| crystal | case | functional | remark | ΔSBH for electrons (positive = increase in effective work function) [eV] |
|---|---|---|---|---|
| interstitial N in a stack of monoclinic HfO2(010) between TiN(001) electrodes with 3.7 extra O per nm² | 1.7 Å from the outermost atomic plane of the electrode at interface 1, 9.4×10¹³ cm⁻² | hybrid DFT (HSE06) | one site in one model; only its sign was checked against measurements | 0.09 |